First-principles data

B1WC predicts that AgMnZrS4 in Imma (remark: not the ground state) has a largest spin moment on one atom of 4.027 μB.
DFT (r2SCAN) predicts that the (110) face of cubic TiMnPtAl in F-43m (film thickness 6.3 Å) has a largest spin moment on one atom of 4.227 μB.
hybrid DFT (HSE06) gives the (110) surface of K2NaCrH6 in Fm-3m (11.4 Å film) a largest spin moment on one atom of 3.026 μB.
DFT (LDA) predicts that the (101) face of tetragonal Mn2GeSe4 in I-42m (film thickness 5.1 Å) (remark: not the ground state) has a largest spin moment on one atom of 4.135 μB.
DFT (r2SCAN) predicts that orthorhombic Ca2MnO4 in Cmce (remark: not the ground state) has a largest spin moment on one atom of 2.742 μB. Experiment gives Ca2MnO4 (K2NiF4 type) an ordered moment of 2 μB (for Mn, neutron diffraction).
vdW-DF2 gives tetragonal K2NiBr5 in I4mm a largest spin moment on one atom of 0.641 μB.
DFT (r2SCAN) gives a (110)-oriented slab of SrMnZrN3 (~9 Å thick, indexed on the ordered crystal's axes, outermost Sr replaced by Ba) a largest spin moment on one atom of 2.256 μB.
hybrid DFT (HSE06) predicts that the (100) surface of GdOCl in P4/nmm (5.8 Å film) has a largest spin moment on one atom of 6.852 μB.